Crystal & Symmetry & Case & Method & Remark & Result \\
\hline
monoclinic Al2Se3S2 & Cm & - & optB88-vdW & - & m_h* (harmonic average over directions) 2.247 m₀ \\
Mo3ZrS7Te & Pm & on the lattice of Mo3VS7Te & r2SCAN+D3(BJ) & - & mean nearest-neighbor separation 2.431 Å; mean bond length between the Zr site and its 6 nearest neighbours 2.500 Å \\
cubic Ti4Co3IrBi4 & P-43m & - & GGA-PBEsol & - & median energy of optical transitions 2.546 eV \\
orthorhombic Sr2AuIn & Amm2 & - & r²SCAN & - & electronic density of states near the Fermi level (within about 0.2 eV) 0.776 states/eV per atom; mean Fermi speed 4.139 10⁵ m/s; G_H 12.25 GPa; E_VRH 32.68 GPa; Poisson's ratio (Voigt–Reuss–Hill average) 0.334; polycrystalline longitudinal elastic wave velocity v_l 2.817 km s⁻¹ \\
Ca2Pd2GaSn3 & Cm & - & PET-OMat-S (machine-learned potential) & without LO-TO splitting & top zone-centre optical mode 179 cm⁻¹ \\
monoclinic C3H9ClGe & P2_1/m & under 4 GPa & HSE06+D3 & - & conduction-band effective mass 1.22 m₀ \\
orthorhombic MoAg2 & Immm & - & GGA-PBEsol & - & electronic density of states near the Fermi level (within about 0.2 eV) 0.966 states/eV per atom; mean Fermi speed 3.230 10⁵ m/s; near-E_F spin polarization 28.60 %; G_H 38.46 GPa; E_VRH 107.1 GPa; Poisson's ratio (Voigt–Reuss–Hill average) 0.393 \\
tetragonal CuAgHgSnTe4 & I-4 & +0.75% isotropic strain within the (001) plane & r²SCAN & - & cell length c 12.60 Å; density 6.433 g cm⁻³; mean nearest-neighbor separation 2.669 Å; minimum first-shell distance around Te 2.576 Å; maximum distance from Te to its first-shell neighbors 2.878 Å; strain along the (001) plane normal -0.700 % \\
rhombohedral K2SrBe2F8 & R-3m & - & HSE & - & calculated minimum direct energy gap 9.567 eV \\
In4Sb3PS4 & Cm & - & r²SCAN & - & calculated bandgap energy 0.00 eV \\
tetragonal GeSe2 & I-42d & - & MACE-MPA-0 (machine-learned potential) & - & atomic volume 28.8 Å3/atom \\
orthorhombic Sb2Al3PAs4 & Imm2 & - & HLE17 & - & calculated bandgap energy 0.00 eV \\
monoclinic Cu2SiS3 & - & -1.5% isotropic strain within the (001) plane & r2SCAN+D3(BJ)-ATM & - & atomic volume 16.9 Å3/atom \\
tetragonal Li2YbGdF8 & I-4 & - & r²SCAN & 4f moments left out & magnetic moment per atom 0.58 Bohr magnetons per atom \\
CH2N4 & P1 & - & r2SCAN+D3(BJ) & - & atomic volume 10.0 Å3/atom \\
monoclinic Mg2Zn2TeS3 & Cm & - & MACE-MPA-0 (machine-learned potential) & - & atomic volume 23.9 Å3/atom \\